Computed values

isolated W atom dissolved in bond-switching-generated amorphous SiO2 of standard density, ensemble mean over amorphous models, lowest-energy site in each by DFT-r2SCAN (remark: not checked against measurements; the glass is a bond-switching model) -> E(3+/2+) - E_VBM 0.58 eV, E(2+/+) - E_VBM 2.08 eV, E(+/0) - E_VBM 3.14 eV
tetragonal hafnium silicate (#141), Au-on-Si substitution by r²SCAN with HSE06 band edges (remark: spin-orbit coupling matters here, and is left out; less sure for a partly filled d or f shell; the host's gap may be too narrow) -> E(2-/3-) - E_VBM 4.30 eV, E_CBM - E(2-/3-) 2.95 eV
O interstitial in amorphous In2O3, at a site where it rests at charge 0 as a peroxide ion, with O bonded to In at 2.20 Å, In at 2.49 Å, In at 2.58 Å, In at 2.65 Å, and O bonded to In at 2.21 Å, In at 2.27 Å, In at 2.31 Å by DFT-HSE06 (remark: a learned potential made the glass; not checked against measurements, and a related check on crystals missed; one site in one model) -> E(0/2-) - E_VBM 1.39 eV
zinc-blende gallium arsenide (#216), complex of a C-on-As substitution and a vacancy on the Ga sublattice, total magnetic moment 0 μB for q = 0 and 1 μB for q = -1, metastable configuration at q = -1 by HISS (remark: the same atoms are lower as another defect; the pair isn't bound at some charges; this method missed its lab check) -> acceptor ionization energy (0/-) 1.37 eV, E_CBM - E(0/-) 0.35 eV
ordered Hf0.5Zr0.5O2 (#7), complex of a vacancy on the O sublattice and a H interstitial defect, on the O sublattice with 2 Hf and 1 Zr neighbours, average bond length 2.11 Å, total magnetization 1 μB for q = +2 and 0 μB for q = +1, in a metastable structure at q = +2 by DD-r²SCAN (remark: one charge is never the lowest (negative U); the pair isn't bound at some charges; the host itself traps this carrier about as well) -> E(2+/+) - E_VBM 0.72 eV, E_CBM - E(2+/+) 5.61 eV
Mg3CdTe4 (P-43m), interstitial C, an ordered alloy by G0W0@r²SCAN + r²SCAN+rVV10 relaxation energies (remark: a lower state may be missing; spin-orbit coupling matters here, and is left out; a charge may not be stable; the host's gap may be too narrow; not converged with the cell's size; not checked against measurements) -> E(2+/+) - E_VBM 0.66 eV, E(-/2-) - E_VBM 2.89 eV
β-silicon nitride, complex of a C-on-Si substitution and a Ti-on-Si substitution, total magnetic moment 1 μB for q = +1 and 0 μB for q = 0, metastable configuration at q = 0 by DFT-HSE06 -> E(+/0) - E_VBM 1.13 eV, donor ionization energy (+/0) 4.64 eV
2H-tungsten diselenide, H interstitial defect, total magnetic moment 0 μB for q = +1 and 1 μB for q = 0 by HISS (remark: this method missed its lab check) -> E(+/0) - E_VBM 1.09 eV, donor ionization energy (+/0) 0.44 eV
zinc-blende ZnSe (F-43m), P on Se's site, net spin 1 μB at charge 0 and 0 μB at charge -1 by DD-r²SCAN -> acceptor ionization energy (0/-) 0.50 eV, E_CBM - E(0/-) 2.31 eV [experiment: ZnSe (F-43m): defect level above the valence band 600 meV (for P, deep acceptor level), defect level above the valence band 85 meV, or 0.085 eV (for P, acceptor, shallower of two listed levels)]
monoclinic HfO2 (P21/c), S on O's site next to interstitial H, on the O site with 3 Hf neighbours at a mean 2.08 Å, net spin 0 μB at charge +1 and 1 μB at charge 0 by DFT-HSE06 (remark: one charge is never the lowest (negative U)) -> E(+/0) - E_VBM 5.37 eV, donor ionization energy (+/0) 0.35 eV
orthorhombic disilicon dinitride oxide (#36), complex of a N-on-O antisite and a N-on-O antisite, lowest formation energy configuration for each q by DFT-r2SCAN (remark: one charge would lose its carrier to a band; not checked against measurements) -> E(2+/+) - E_VBM -0.40 eV, pressure derivative of the (+2/+1) level position above the valence-band maximum 2 meV/GPa, pressure coefficient of the (+2/+1) transition level relative to the conduction band, as depth below the CBM 64 meV/GPa
CuAu-ordered GaAlAs2 (P-4m2), Ir on Ga's site, an ordered alloy by DD-RSH-CAM (remark: spin-orbit coupling matters here, and is left out; less sure for a partly filled d or f shell) -> E(+/0) - E_VBM 0.65 eV, donor ionization energy (+/0) 1.36 eV, acceptor ionization energy (0/-) 1.02 eV, E_CBM - E(0/-) 1.00 eV
cubic ordered ZnSe0.25S0.75 (#215), Mn interstitial defect, ordered alloy by DD-RSH-CAM (remark: a lower state may be missing; less sure for a partly filled d or f shell; this method missed its lab check) -> E(2+/+) - E_VBM 3.01 eV, E_CBM - E(2+/+) 0.69 eV
Al4Sb3As (P-43m), interstitial Li, an ordered alloy by r²SCAN+rVV10 with HSE06 band edges + a hydrogenic model with r²SCAN's band mass (remark: a lower state may be missing; spin-orbit coupling matters here, and is left out) -> E(+/0) - E_VBM 1.40 eV, donor ionization energy (+/0) 0.02 eV
orthorhombic silicon carbodiimide nitride (#41), Ru-on-C substitution by r²SCAN with HSE06 band edges (remark: less sure for a partly filled d or f shell; the carriers may be the host's own; a charge may not be stable; the host's gap may be too narrow) -> E(2+/+) - E_VBM 0.35 eV, E_CBM - E(2+/+) 5.42 eV, E(-/2-) - E_VBM 4.26 eV, E_CBM - E(-/2-) 1.52 eV
C-on-N defect at an inner N position in a single layer of MoSi2N4 in vacuum by rev-vdW-DF2 (remark: a shallow level, mostly set by the cell's size; depends on the cell's size; such values missed their lab check) -> acceptor ionization energy (0/-) 0.41 eV, E_CBM - E(0/-) 1.35 eV, ε(0/-1) vs. vacuum -5.17 eV
tausonite (strontium titanate), Ir-on-Ti substitution by DFT-HSE06 (remark: spin-orbit coupling matters here, and is left out; less sure for a partly filled d or f shell; the host's gap is unsure) -> E(2+/+) - E_VBM 1.43 eV, E_CBM - E(2+/+) 1.90 eV
hexagonal lanthanum oxide, complex of a Hf-on-La substitution and a vacancy on the La sublattice, lowest formation energy configuration for each q by DD-r²SCAN (remark: not checked against measurements) -> E(0/2-) - E_VBM 2.04 eV, pressure derivative of the (0/-2) level position above the valence-band maximum 1 meV/GPa, pressure coefficient of the (0/-2) transition level relative to the conduction band, as depth below the CBM 2 meV/GPa
magnesium aluminate spinel, Ta-on-Al substitution by r²SCAN with HSE06 band edges (remark: spin-orbit coupling matters here, and is left out; less sure for a partly filled d or f shell; the host's gap may be too narrow) -> E(2+/+) - E_VBM 4.18 eV, E_CBM - E(2+/+) 3.00 eV, E(+/0) - E_VBM 5.24 eV, donor ionization energy (+/0) 1.94 eV, acceptor ionization energy (0/-) 6.18 eV, E_CBM - E(0/-) 1.00 eV
wurtzite beryllium oxide (#186), Ir-on-Be substitution by G0W0@r²SCAN + r²SCAN relaxation energies (remark: spin-orbit coupling matters here, and is left out; less sure for a partly filled d or f shell; an unsure finite-size correction; the host's gap may be too narrow; not converged with the cell's size; not checked against measurements) -> E(3+/2+) - E_VBM 1.56 eV, E(2-/3-) - E_VBM 8.34 eV, E(3-/5-) - E_VBM 9.62 eV
cubic ordered Ga0.75Al0.25P (#215), Pb-on-Al substitution, ordered alloy by DD-RSH-CAM (remark: spin-orbit coupling matters here, and is left out; a charge may not be stable; this method missed its lab check) -> acceptor ionization energy (0/-) 2.29 eV, E_CBM - E(0/-) 0.09 eV
diamond-cubic Ge (Fd-3m), Al on Ge's site next to interstitial F, in its lowest form at each charge by DD-r²SCAN -> E(0/2-) - E_VBM 0.49 eV, pressure derivative of the (0/-2) level position above the valence-band maximum -22 meV/GPa, pressure coefficient of the (0/-2) transition level relative to the conduction band, as depth below the CBM 70 meV/GPa
B4 zinc oxide, complex of an In-on-Zn substitution and a H interstitial defect, total magnetic moment 1 μB for q = +1 and 0 μB for q = 0, metastable configuration at q = 0 by DD-r²SCAN (remark: one charge is never the lowest (negative U); the pair isn't bound at some charges) -> E(+/0) - E_VBM 2.84 eV, donor ionization energy (+/0) 0.51 eV
rhombohedral bismuth selenide, Ti interstitial defect by DFT-HSE06 (remark: a lower state may be missing; spin-orbit coupling matters here, and is left out; less sure for a partly filled d or f shell; this method missed its lab check) -> E(3+/2+) - E_VBM 0.80 eV, E_CBM - E(3+/2+) 0.04 eV
4H-SiC (P63mc), C on Si's site next to C on Si's site, in its lowest form at each charge by DFT-r2SCAN (remark: the pair may not be bound; not checked against measurements) -> E(+/0) - E_VBM 0.02 eV, pressure derivative of the (+1/0) level position above the valence-band maximum -25 meV/GPa, pressure coefficient of the (+1/0) transition level relative to the conduction band, as depth below the CBM 27 meV/GPa
ceria (CeO2) (Fm-3m), interstitial Pt by G0W0@r²SCAN + r²SCAN relaxation energies (remark: a lower state may be missing; spin-orbit coupling matters here, and is left out; less sure for a partly filled d or f shell; r2SCAN misplaces the host's 4f levels; an unsure finite-size correction; the host's gap may be too narrow; not converged with the cell's size; not checked against measurements) -> E(6+/4+) - E_VBM 0.17 eV
alpha-aluminum fluoride, C-on-F substitution by DFT-HSE06 (remark: an unsure finite-size correction; the host's gap may be too narrow) -> E(5+/3+) - E_VBM 2.84 eV, E_CBM - E(5+/3+) 7.71 eV
ZrSiO4 (I41/amd), Pd on Si's site by DD-RSH-CAM (remark: less sure for a partly filled d or f shell) -> E(2-/3-) - E_VBM 5.75 eV, E_CBM - E(2-/3-) 2.25 eV, E(3-/4-) - E_VBM 7.31 eV, E_CBM - E(3-/4-) 0.69 eV
rutile SnO2 (P42/mnm), Sb on Sn's site next to Zn on Sn's site, in its lowest form at each charge by DD-r²SCAN (remark: not checked against measurements) -> E(+/0) - E_VBM 1.14 eV, pressure derivative of the (+1/0) level position above the valence-band maximum -4 meV/GPa, pressure coefficient of the (+1/0) transition level relative to the conduction band, as depth below the CBM 58 meV/GPa
zinc-blende boron nitride, Ni-on-B substitution, total magnetic moment 2 μB for q = +1 and 3 μB for q = 0 by HISS (remark: this method missed its lab check) -> E(+/0) - E_VBM 0.25 eV, donor ionization energy (+/0) 6.41 eV
orthorhombic ordered Mg0.5Zn0.5O (#26), Cu interstitial defect, ordered alloy by DD-RSH-CAM (remark: a lower state may be missing; less sure for a partly filled d or f shell; the host's gap may be too wide; this method missed its lab check) -> E(2+/+) - E_VBM 3.32 eV, E_CBM - E(2+/+) 2.42 eV
cubic ordered Ga0.875Al0.125As (#216), C-on-Al substitution, ordered alloy by DFT-HSE06 (remark: spin-orbit coupling matters here, and is left out; a charge may not be stable; this method missed its lab check) -> E(+/0) - E_VBM 1.18 eV, donor ionization energy (+/0) 0.30 eV, acceptor ionization energy (0/-) 1.30 eV, E_CBM - E(0/-) 0.19 eV